First-principles data

BaRhO2 (Cmcm) was studied in r²SCAN, where its C11 equals 143 GPa, its C12 equals 57.9 GPa, its C13 equals 22.8 GPa, its C22 equals 153 GPa, its C23 equals 45.2 GPa and its C33 equals 184 GPa.
Within r²SCAN, Ni2Nb9S6 (No. 189) is found to have a C11 of 189 GPa, a C12 of 95.1 GPa, a C13 of 82.8 GPa, a C33 of 244 GPa and a C44 of 63.8 GPa.
Within r²SCAN, CrSbS2 (No. 166) is found to have a C11 of 120 GPa, a C12 of 52.0 GPa, a C13 of 35.7 GPa, a C33 of 225 GPa, a C44 of 9.7 GPa and a C14 of 1.6 GPa.
Within r²SCAN+rVV10, BaYAgTe2Se (No. 63) is found to have a C11 of 82.7 GPa, a C12 of 30.9 GPa, a C13 of 25.3 GPa, a C22 of 66.4 GPa, a C23 of 29.5 GPa and a C33 of 90.5 GPa.
Lu3CuO6 (No. 2) was studied in r²SCAN, where its C11 equals 261 GPa, its C12 equals 106 GPa, its C13 equals 128 GPa, its C22 equals 376 GPa, its C23 equals 96.2 GPa and its C33 equals 241 GPa.
MnInZrF7 (No. 63) was studied in r²SCAN+U, where its C11 equals 151 GPa, its C12 equals 44.4 GPa, its C13 equals 32.5 GPa, its C22 equals 93.6 GPa, its C23 equals 35.4 GPa and its C33 equals 163 GPa.
Sc3Mo2Si3 (P63/mcm) was studied in r²SCAN, where its C11 equals 292 GPa, its C12 equals 104 GPa, its C13 equals 48.1 GPa, its C33 equals 340 GPa and its C44 equals 77.3 GPa.
Mg8Rh2Ir (C2/m) was studied in r²SCAN, where its C46 equals 16.1 GPa.
lisiguangite (BiCuPtS3) was studied in r²SCAN, where its C11 equals 80.9 GPa, its C12 equals 51.8 GPa, its C13 equals 65.1 GPa, its C22 equals 109 GPa, its C23 equals 60.2 GPa and its C33 equals 115 GPa.
PrAl2Si2 (P-3m1) was studied in r²SCAN, where its C11 equals 134 GPa, its C12 equals 42.5 GPa, its C13 equals 56.9 GPa, its C33 equals 137 GPa, its C44 equals 53.5 GPa and its C14 equals 18.2 GPa.
C11H12F2O4 (No. 5) was studied in r²SCAN+rVV10, where its C11 equals 26.0 GPa, its C12 equals 9.2 GPa, its C13 equals 9.6 GPa, its C22 equals 23.4 GPa, its C23 equals 9.9 GPa and its C33 equals 22.1 GPa.
Sr2Mg6Sn3 (No. 189) was studied in r²SCAN, where its C11 equals 74.6 GPa, its C12 equals 27.2 GPa, its C13 equals 13.7 GPa, its C33 equals 82.9 GPa and its C44 equals 22.8 GPa.
BiHgN (No. 12) was studied in r²SCAN+rVV10, where its C44 equals 1.9 GPa, its C55 equals 3.6 GPa, its C66 equals 7.8 GPa, its C15 equals 0.8 GPa, its C25 equals 0.1 GPa and its C35 equals 0.3 GPa.
Within r²SCAN+rVV10, Zn2(O2)F4 (C2/m) is found to have a C44 of 27.3 GPa, a C55 of 5.8 GPa, a C66 of 2.1 GPa, a C15 of 0.2 GPa, a C25 of 3.9 GPa and a C35 of 13.4 GPa.
Within r²SCAN, CaPd3Bi2 (No. 12) is found to have a C44 of 13.3 GPa, a C55 of 17.9 GPa, a C66 of 12.4 GPa, a C15 of -7.4 GPa, a C25 of -17.2 GPa and a C35 of 7.2 GPa.
Within r²SCAN+rVV10, C32H20N4 (No. 2) is found to have a C11 of 21.8 GPa, a C12 of 11.9 GPa, a C13 of 14.5 GPa, a C22 of 21.5 GPa, a C23 of 12.4 GPa and a C33 of 19.0 GPa.